PdPtB (Fdd2)
functional: HISS
calculated Eg: 0.00 eV

rhombohedral indium(II) selenide, (10-10)-plane biaxial strain: +2.4%
functional: HSE06+D3
(10-10) out-of-plane strain: -0.877 %

PbI2, sheet
functional: rSCAN
ionization energy: 6.73 eV

orthorhombic CH3Cl3Sn (Pnma), +3.6% shear, axes [001] and [010]
functional: HSE06+D3(BJ)
calculated Eg: 5.12 eV

monoclinic YScNb3C4 (Cm)
functional: r2SCAN
lattice constant a: 10.66 Å
lattice parameter b: 3.208 Å
lattice parameter c: 8.092 Å
mass density: 6.258 g/cm3
mean nearest-neighbour (NN) spacing: 2.192 Å
β angle of the conventional unit cell: 118.0 degrees

tetragonal MgAg2SiTe4 (I-42m)
functional: PBEsol
enthalpy of formation: -0.22 eV/atom

MgTaPdAu (P4mm)
functional: PBEsol
volume: 16.3 A^3/atom

tetragonal Y4CSn2 (I4/mmm)
functional: SevenNet-l3i5 (machine-learned potential)
C44: 11.57 GPa
Poisson's ratio (Voigt–Reuss–Hill average): 0.334
polycrystalline longitudinal sound velocity: 4.221 km/s
aggregate shear-wave velocity VS: 2.106 km/s
θD^el: 236.4 K

monoclinic Ti6NbAl5 (P2/m)
functional: r2SCAN-L
near-Fermi-level density of states (DOS, window half-width ≈ 0.4 eV): 0.828 states/eV per atom

orthorhombic Hf4CO (Pmm2)
functional: r2SCAN
calculated Eg: 0.00 eV

rhombohedral MgCdHg2Se4 (R3m), ordered R3m structure with 10% unlike-atom pairs
functional: PBEsol
volume: 28.1 A^3/atom

trigonal Ta2Sn2S7Se (P3m1), under an applied pressure of 1 GPa
functional: HSE06
calculated Eg: 0.00 eV

LiO2F (P42/ncm)
functional: rev-vdW-DF2
remark: doubtful
lattice parameter c: 8.833 Å

AuCl3 (P21/c), +3% shear strain between [001] and [010]
functional: evGW@r2SCAN
calculated Eg: 3.92 eV

orthorhombic HfTa2C (Cmmm)
functional: r2SCAN
lattice constant a: 4.793 Å
lattice parameter b: 8.667 Å
lattice parameter c: 3.085 Å
mass density: 14.31 g/cm3
mean nearest-neighbour (NN) spacing: 2.205 Å
minimum distance from Ta to its nearest neighbors: 2.141 Å

orthorhombic V4WCr3N4 (Amm2)
functional: MACE-MPA-0 (machine-learned potential)
incompressibility: 152 GPa